Calculated properties

(2×1)-reconstructed Si(100) surface with each dimer atom capped by one H, I atom (in H2ISi; bonded to Si) of the adsorbed product of the step Si-H* + SiH2I2 → Si-SiH2I* + HI, adsorbate coverage of 0.85 per nm² by r2SCAN on r2SCAN+rVV10 geometries (remark: the product may have lower forms) → Bader charge of I (ground state) -0.56 e, Bader charge of I (with the core hole, counting its charge) 0.10 e, adsorbate's gain of Bader electrons with the core hole (which overstates the charge transfer) 0.48
bare amorphous InGaZnO4, I atom (bonded to Si, and to In of the surface) of intact adsorbed SiH2I2, coverage 0.86 per nm² by r2SCAN on r2SCAN+rVV10 geometries (remark: one small patch, and a learned potential made the glass; at best metastable, as a reacted form is lower) → Bader charge of I (ground state) -0.46 e, Bader charge of I (with the core hole, counting its charge) 0.11 e, adsorbate's gain of Bader electrons with the core hole (which overstates the charge transfer) 0.28
bare α-Al2O3(0001), I atom (in HfI3; bonded to Hf, and to Al of the surface; one of 3 alike) of reacted HfI4 (split into HfI3 (on Al and O) and I (on Al)), coverage 0.73 per nm² by r2SCAN on r2SCAN+rVV10 geometries (remark: other products may be lower) → Bader charge of I (ground state) -0.63 e, Bader charge of I (with the core hole, counting its charge) 0.07 e, adsorbate's gain of Bader electrons with the core hole (which overstates the charge transfer) 0.22
NH2/NH-terminated a-Si3N4 (4.3 NH2 nm⁻², 4.3 NH nm⁻²), I atom (bonded to Hf; one of 4 alike) of intact adsorbed HfI4, adsorbate coverage of 0.86 per nm² by r2SCAN on r2SCAN+rVV10 geometries (remark: one small patch, and a learned potential made the glass; the surface is metastable, as it has a lower form; at best metastable, as a reacted form is lower) → Bader charge of I (ground state) -0.57 e, Bader charge of I (with the core hole, counting its charge) 0.06 e, adsorbate's gain of Bader electrons with the core hole (which overstates the charge transfer) 0.16, range of the initial-state I 3d5/2 shifts over the like atoms (highest less lowest) 0.08 eV
adsorbate-free Ir(111), I atom (bonded to 3 Ir of the surface; one of 2 alike) of reacted TiI4 (split into I2Ti (on Ir) and 2 × I (on Ir)), adsorbate coverage of 0.98 per nm² by r2SCAN on r2SCAN+rVV10 geometries (remark: other products may be lower) → Bader charge of I (ground state) -0.02 e, Bader charge of I (with the core hole, counting its charge) 0.13 e, adsorbate's gain of Bader electrons with the core hole (which overstates the charge transfer) 0.90
(111)-oriented CoSi2 with a bare surface ending in the atomic planes Si, Co, Si, I atom (bonded to Si) of intact adsorbed SiH2I2, adsorbate coverage of 0.91 per nm² by r2SCAN on r2SCAN+rVV10 geometries (remark: at best metastable, as a reacted form is lower) → Bader charge of I (ground state) -0.53 e, Bader charge of I (with the core hole, counting its charge) 0.01 e, adsorbate's gain of Bader electrons with the core hole (which overstates the charge transfer) 0.65
α-cristobalite SiO2(101) with 4.9 single silanols per nm², I atom (in HHfI2O; bonded to Hf; one of 2 alike) of the adsorbed product of the step O-HfI3* + H2O → O-HfI2(OH)* + HI (earlier: HfI4 binds at O-H and loses I as HI), coverage 0.61 per nm² by r2SCAN on r2SCAN+rVV10 geometries (remark: the product may have lower forms) → Bader charge of I (ground state) -0.56 e, Bader charge of I (with the core hole, counting its charge) 0.15 e, adsorbate's gain of Bader electrons with the core hole (which overstates the charge transfer) 0.14, range of the initial-state I 3d5/2 shifts over the like atoms (highest less lowest) 0.14 eV
clean RuAl(110) slab, I atom (in I3Ti; bonded to Ti, and to Al and 2 Ru of the surface) of reacted TiI4 (split into I3Ti (on Al and Ru) and I (on Al and Ru)), adsorbate coverage of 1.00 per nm² by r2SCAN on r2SCAN+rVV10 geometries (remark: other products may be lower) → Bader charge of I (ground state) -0.48 e, Bader charge of I (with the core hole, counting its charge) -0.09 e, adsorbate's gain of Bader electrons with the core hole (which overstates the charge transfer) 0.73